First-principles data

CCSD(T)//ωB97X-D3(BJ) gives the O-atom transfer MoO2Br2(g) + CO(g) → MoOBr2(g) + CO2(g) (remark: the same calculation in ωB97M-V missed its lab check on activation energies; its basis overbinds saddles with such heavy atoms, so the barrier is probably too low) an activation enthalpy at 298 K (from separated reactants, triplet path) of 274.0 kJ/mol.
r2SCAN meta-GGA gives the Σ11 (110) twist grain boundary in bcc W a radius of the largest interstitial hole, to the nearest nucleus of 2.05 Å.
CCSD(T)//ωB97X-D3(BJ) predicts that the formation of the Sn(NH2)2⁺/NH2⁻ ion pair in electron collisions with free Sn(NH2)3 molecules (remark: not checked against measurements) has a thermochemical threshold energy at 0 K of 9.02 eV.
PBEsol molecular dynamics predicts that one impact of a neutral 5 eV Ar atom on graphite(0001) (incident at 60° from the normal, on a line that passes 1.74 Å from C at the top and 1.03 Å from C at the top, slab at 0 K) (remark: not checked against measurements; one trajectory, not a mean) has a kinetic energy of the reflected Ar of 3.83 eV and a share of its energy that the reflected Ar keeps of 76.7 %.
HSE06 (partly with r²SCAN force constants) + T-matrix and Boltzmann transport gives the Nb_Mg defect in rock-salt MgO (RTA at 300 K, 1×10^20 uncharged defects per cm³, each with 3 unpaired electrons) (remark: the same calculation in r2SCAN missed its lab check; leaves out scattering by the defect's spin or reorientation) a phonon frequency (below which 50% of the heat is carried) of 5.9 THz and a phonon mean free path (below which 50% of the heat is carried) of 26 nm.
HSE06 on r²SCAN geometries gives an H on metal at an O vacancy holding one H (charge +1) in In2O3 with an amorphous structure (remark: such values missed their lab check, which had only other elements; a learned potential made the glass; some sites include a lasting rearrangement of the glass) a size of the quadrupole coupling C_Q of ²H (mean over 12 sites) of 0.047 MHz, a size of the quadrupole coupling C_Q of ²H (lowest of 12 sites) of 0.027 MHz, a size of the quadrupole coupling C_Q of ²H (highest of 12 sites) of 0.067 MHz and a scatter (1σ) of the size of the quadrupole coupling C_Q of ²H (over 12 sites) of 0.011 MHz.
r²SCAN+rVV10 predicts that the reaction HfCp(NMe2)3 → Hf(NMe2)3* + C5H5* (HfCp(NMe2)3 = (cyclopentadienyl)tris(dimethylamido)hafnium) on bare Cu(111) surface (0.88 nm² surface unit cell) (remark: this method missed its lab check on barriers; a lower path may exist; crowded by its periodic images) has an activation barrier (from the adsorbed state) of 1.13 eV and a transition-state energy (relative to the separated reactants) of -0.23 eV.
scalar-relativistic r²SCAN gives an isolated pair of neutral Xe and Pb atoms (lowest electronic state found, positive if the Pb end is positive) a dipole moment (1.5 Å apart) of -3.77 D, a dipole moment (1.6 Å apart) of -3.93 D, a dipole moment (1.8 Å apart) of -4.04 D, a dipole moment (2 Å apart) of -3.86 D, a dipole moment (2.2 Å apart) of -3.51 D and a dipole moment (2.4 Å apart) of -3.08 D.
harmonic transition-state theory on RPBE//rev-vdW-DF2 predicts that the reaction Ti(N(CH3)2)4* → Ti(N(CH3)2)3* + N(CH3)2* on Si-terminated C49-TiSi2(021) (axes a < c < b) (remark: the reactant is unbound in this method, so this means little) has a log10 of the forward rate constant in s⁻¹ (200 °C) of 10.2, a log10 of the forward rate constant in s⁻¹ (300 °C) of 10.7 and a log10 of the forward rate constant in s⁻¹ (400 °C) of 11.1.
r²SCAN with spin–orbit coupling + Boltzmann transport with a constant relaxation time gives Pd2In3 (space group P-3m1) (r2SCAN structure) (remark: the same calculation in r2SCAN missed its lab check on Hall coefficients for a constant mean free path) an ordinary weak-field Hall coefficient at 295 K (negative if electron-like) (field along a) of 2.50 ×10⁻¹⁰ m³/C, an ordinary weak-field Hall coefficient at 295 K (negative if electron-like) (field along c) of 3.69 ×10⁻¹⁰ m³/C and an ordinary weak-field Hall coefficient at 295 K (negative if electron-like) (averaged over directions) of 2.90 ×10⁻¹⁰ m³/C.
transition-state theory on optB88-vdW//r²SCAN+rVV10 gives the reaction MoCp2H2 → C10H11Mo* + H* (by C-H scission; MoCp2H2 = bis(cyclopentadienyl)dihydridomolybdenum) on bare Ru(0001) surface (1.01 nm² supercell, gas pressure 10 Pa) (remark: r2SCAN+rVV10 missed its lab check on sticking probabilities; crowded by its periodic images; the adsorbed molecule has a nearly broken bond) a Arrhenius activation energy of the reaction from the adsorbed state (250 °C) of 0.82 eV and a log10 of the rate constant of the reaction from the adsorbed state in s⁻¹ (250 °C) of 5.3.
r2SCAN meta-GGA gives Gd-doped wurtzite Al0.75Sc0.25N with Gd on 16.7% of cation sites (fully relaxed, one Al28Sc12Gd8N48 SQS, uniform switching through the layered hexagonal (P6_3/mmc) structure) a spontaneous polarization (half the charge switched along c) of 103.0 μC/cm².
PBEsol on r²SCAN+rVV10 geometries gives a ferroelectric o-phase (Pca21) ZrO2 (001) layer between two grounded Mo (110) contacts (t = 8 cation planes, Mo (bcc) strained to film, abrupt, single-domain, P relative to Fm-3m fluorite) (remark: the same calculation in HSE06 missed its lab check) an electron barrier (interface that the polarization points away from) of 1.24 eV, an electron barrier (interface that the polarization points toward) of 1.06 eV, a hole barrier (interface that the polarization points away from) of 2.60 eV and a hole barrier (interface that the polarization points toward) of 2.79 eV.
detailed balance with unit sticking on r²SCAN+rVV10//rev-vdW-DF2 gives MoOBr2 surface species on a Mo5Si3(110) slab with silicon termination (remark: the same calculation in rev-vdW-DF2 missed its lab check on binding energies) a log10 of the desorption rate constant in s⁻¹ (200 °C) of -26.8, a log10 of the desorption rate constant in s⁻¹ (300 °C) of -18.7 and a log10 of the desorption rate constant in s⁻¹ (400 °C) of -13.1.
r2SCAN meta-GGA gives a Zn atom (bonded to 3 O and 1 H; to 4 O without the defect; 1.71 Å from the defect) at an O vacancy holding two H (charge 0; as two H on metals; the missing O was bonded to 2 Ga and 1 Zn; nearest metals Ga at 1.9 Å, Ga at 2.0 Å, Zn at 2.2 Å, Ga at 3.1 Å and Ga at 3.2 Å) in amorphous phase of In-Ga-Zn-O with 1:3:2 cation stoichiometry (remark: not checked against measurements; a learned potential made the glass; with the core hole its sign may differ) an initial-state Zn 1s binding-energy shift (relative to its element's mean in the defect-free film) of 0.16 eV and an initial-state Zn 1s binding-energy shift (relative to the same atom without the defect) of 0.26 eV.
r2SCAN meta-GGA gives an O atom (bonded to 2 In and 1 Ga; 2.72 Å from the defect) at an O vacancy holding one H (charge +1; as H on metal; the missing O was bonded to 1 In, 1 Ga and 1 Zn; nearest metals Zn at 1.8 Å, Ga at 2.2 Å, In at 2.2 Å, Ga at 3.2 Å and Zn at 3.7 Å) in amorphous InGaZnO4 of low density (4.75 g/cm³) (remark: such values missed their lab check; a learned potential made the glass) a quadrupole coupling C_Q of ¹⁷O of 4.15 MHz and a field-gradient asymmetry η of 0.29.
RPBE//rev-vdW-DF2 predicts that the cleavage of surface-bound TiF into adsorbed Ti and F atoms on the Al-terminated (110) facet of γ-TiAl (remark: this method puts whole depositions too far uphill; may include the slab's own magnetism) has a reaction energy (each species adsorbed separately) of 0.93 eV.
r²SCAN-D4//PBE0-D3(BJ) gives the gas-phase reaction BH3 + H2O → BH2(OH) + H2 (remark: not checked against measurements; the barrier from the reactants' complex may be much higher) an activation enthalpy at 298 K (one step, from separated reactants) of 12.8 kJ/mol.
HISS predicts that a Si dangling bond (three Si back bonds) near the interface of Hf0.5Zr0.5O2/SiO2/Si(001) (bottom interface Si(001)/SiO2, no. 4, 0.7 Å on the Si side) (remark: one site in one model; shallow levels aren't counted) has a stable charge with the Fermi level at the VBM of Si of 1 e and a stable charge with the Fermi level at the CBM of Si of -1 e.
LAK with a full core hole on r²SCAN geometries predicts that an O atom (of a hydroxyl; neighbours Ga at 2.04 Å (which has 5 O), In at 2.28 Å (5 O), In at 2.34 Å (6 O); H at 0.979 Å; 0.98 Å from the defect) at interstitial H (charge +1; as a hydroxyl; nearest metals Ga at 2.5 Å, Zn at 2.6 Å, In at 2.7 Å, In at 2.9 Å and In at 3.1 Å) in amorphous phase of In-Ga-Zn-O with 3:1:1 cation stoichiometry (remark: such values missed their lab check; a learned potential made the glass) has a shift of the onset of the O K-edge absorption (relative to the same atom without the defect) of 2.02 eV and a shift of the centroid of the O K-edge absorption (relative to the same atom without the defect) of 0.81 eV.
HSE06 on r²SCAN geometries gives a Ga atom (bonded to 5 O at 1.84 to 2.09 Å) in amorphous phase of In-Ga-Zn-O with 2:1:2 cation stoichiometry (sample 4, generated by quenching, no defect introduced) (remark: such values missed their lab check; a learned potential made the glass) a quadrupole coupling C_Q of ⁷¹Ga of -21.1 MHz.
LAK + Landauer transport predicts that the Σ19 (532)[-111] symmetric tilt grain boundary in fcc Al (remark: the same calculation in r2SCAN missed its lab check) has a specific resistance of 0.363 fΩ m², a mean electron reflection probability of 33.4 % and a Landauer conductance per area of 0.9197 ×10¹⁵ S/m².
HSE06 ΔSCF on r²SCAN+rVV10 geometries gives an O atom (in CO; bonded to C; accepting an H bond from N) of reacted CO (turned into CH2NO (with NH2 from the slab, on Si)) on β-Si3N4(0001) slab terminated by 6.0 NH2 and 6.0 NH per square nanometer of surface (at a coverage of 0.67/nm²) (remark: its lab check passed, but had no case like this; other products may be lower; less sure, as electrons probably drifted into a level that the hole pulls down) a core-level O 1s binding energy (from the vacuum level of the adsorbate-free surface, calibrated to one measured line) of 534.80 eV.
optB88-vdW//rev-vdW-DF2 predicts that the breakdown of surface-bound SiCl2SiCl3 to adsorbed SiCl3 and SiCl2 fragments on (010)-oriented ScSi (Sc/Si surface termination, unit cell edges c < a < b) (remark: not checked against measurements; a bond is so stretched that an adsorbate may be little more than its pieces; the program warned about an electronic state) has a reaction energy (each species adsorbed separately) of -1.06 eV.